Computed values

At the r²SCAN level, a thin (100)-oriented layer of MnWTa2 (roughly 9 Å in thickness, a {110} face of the cubic parent, outermost manganese substituted with copper) shows a near-Fermi-level density of states (DOS, window half-width ≈ 0.2 eV) of 0.718 states/eV per atom.
According to HSE06, Sr2NaKCl6 (#146) has a calculated widest band gap in the vicinity of the Fermi level of 6.699 eV and a calculated occupied-unoccupied gap of 6.699 eV.
According to LDA, MgSr3C8 (#8) (remark: doubtful: it includes the strain energy of another functional's geometry) has an enthalpy of mixing ΔH_mix from the C2/m end members MgC2 and SrC2 of 42.98 meV per atom.
According to HSE06, the (100) surface of MgTiO3 (P-1) (10.0 Å film) has a CBM depth below vacuum of 1.33 eV.
According to GGA-PBEsol, a neutral Sr-on-Cd antisite defect in CdSr2O3 (#44) (relative to the pure elements, supercell of 30 atoms) has a ΔEf of -3.51 eV.
According to GGA-PBEsol, Al-site Ga in AlCu2S3 (#9) (substituted fraction x = 1/6) has a near-Fermi-level density of states (DOS, window half-width ≈ 0.4 eV) of 0.483 states/eV per atom.
According to WC, Cr5TiSi2 (#115) has a near-Fermi-level density of states (DOS, window half-width ≈ 0.4 eV) of 0.626 states/eV per atom.
According to LDA, Ge-site Ga (site 1 of 3) in AlNi3La2Ge4 (#115) (12.5% Ga doping) has a near-Fermi-level density of states (DOS, window half-width ≈ 0.4 eV) of 0.445 states/eV per atom.
According to r²SCAN, a neutral Cl monovacancy (site 1 of 2) in PdRb2Cl3I (#38) (28-atom supercell) has an average outward displacement of the defect's nearest neighbors of 0.242 Å and a maximum host-atom displacement of 0.354 Å.
According to HSE06, a neutral Al monovacancy (next to 3 P and 1 Sb) in ordered AlP0.5Sb0.5 (#160) (relative to the pure elements, supercell of 72 atoms) (remark: doubtful: it includes the strain energy of another functional's geometry) has a ΔEf of 3.49 eV.
According to GGA-PBEsol, the (001) surface of ZrCuSi (Pnma) (7.2 Å film) has a calculated energy band gap of 0.00 eV.
According to r²SCAN, a (1 1 0)-oriented Ni2CoV3 surface (#123) (8.9 Å thick film) has a γ_surf of 2.92 J/m².
At the TM level, a thin (001)-oriented layer of Au2Ba3Ge4 (thickness: approx. 9 Å, indexing: ordered cell, substitution: La for outermost Ba) shows a calculated energy band gap of 0.00 eV.
According to HSE06, two-layer pseudowollastonite (CaSiO3) (C2/c) has a calculated widest band gap in the vicinity of the Fermi level of 6.541 eV and a calculated occupied-unoccupied gap of 6.541 eV.
According to LDA, a neutral Te monovacancy in TiZrSe3Te (#156) (relative to the pure elements, supercell of 54 atoms) (remark: doubtful: it includes the strain energy of another functional's geometry) has a ΔEf of 2.10 eV.
At the PBEsol+D3 level, In4PAsBi2 (Amm2) shows a calculated energy band gap of 0.00 eV.
At the r2SCAN+D3(BJ) level, a neutral native S interstitial in ReVW2S8 (#25) (relative to the pure elements, supercell of 24 atoms) (remark: doubtful: the cells may differ in a second way, such as a distortion that only some of them made, so their differences needn't come from the stated change) shows a ΔEf of 2.53 eV.
At the HSE12s level, a (0001)-oriented Pd6Y2B surface (#166) (9.3 Å thick film) shows an electron work function of 4.36 eV.
At the r²SCAN level, a neutral W monovacancy (next to 4 Ta and 4 W) in W3Ta4 (#139) (35-atom supercell) shows a near-Fermi-level density of states (DOS, window half-width ≈ 0.4 eV) of 0.875 states/eV per atom.
According to r²SCAN, Ni-site Au in Ga4CuNi (#69) (substituted fraction x = 1/4) (remark: doubtful: the k-mesh, or the interpolation on it, may be too coarse) has a unit-cell parameter a of 8.567 Å, a b lattice parameter of 8.452 Å and a cell length c of 10.04 Å.
At the PET-OMAD-S (machine-learned potential) level, AuYMg2 (#63) shows a mean atomic volume of 22.3 A^3/atom.
At the HISS level, a neutral Ga-on-C antisite in Ti2GaC (R-3m) (28-atom cell) shows a near-Fermi-level density of states (DOS, window half-width ≈ 0.4 eV) of 0.269 states/eV per atom.
At the PET-MAD-S 1.6 (machine-learned potential) level, BaCaZn2Sn2 (P-3m1) (remark: doubtful: it relaxed to a cell whose proportions differ from the given one's by over 8%) shows a mean atomic volume of 28.0 A^3/atom.
According to r2SCAN+D3(BJ)-ATM+SOC, a (1 1 0)-oriented Ru3B surface (#63) (8.0 Å thick film) has an electron work function of 4.39 eV.
According to r²SCAN, O-site N in Zr3HfO (#166) (substituted fraction x = 1/7) has a unit-cell parameter a of 6.418 Å, a cell length c of 7.858 Å, a mean distance between the dopant and its 6 nearest neighbours of 2.249 Å and a ΔV_atom/V_atom of 0.131 %.
At the GGA-PBEsol level, a (1 0 0)-oriented NiAgO2 surface (#12) (5.2 Å thick film) shows a γ_surf of 0.28 J/m².
According to PET-MAD-S 1.6 (machine-learned potential), a neutral Cu interstitial in antifluorite Mg2Ge (Fm-3m) (24-atom cell, Ge-rich) has a ΔEf of 1.23 eV.
At the r²SCAN level, a neutral native F interstitial in Zr2Sr2Sb2OF2 (#139) (relative to the pure elements, supercell of 36 atoms) shows a ΔEf of -3.31 eV.
According to GGA-PBEsol, AlPtTa (#216) has a bulk modulus of 189 GPa.
According to HSE06, RbCdInI5Br (P1) has a calculated energy band gap of 2.78 eV.
At the r2SCAN+rVV10 level, a (11-20)-oriented PdBaO3 surface (#186) (11.3 Å thick film) shows a γ_surf of 0.90 J/m².
According to TM, a neutral As monovacancy (site 3 of 5) in Al6Ga2As5Sb3 (#8) (relative to the pure elements, supercell of 48 atoms) (remark: doubtful: it includes the strain energy of another functional's geometry) has a ΔEf of 3.65 eV.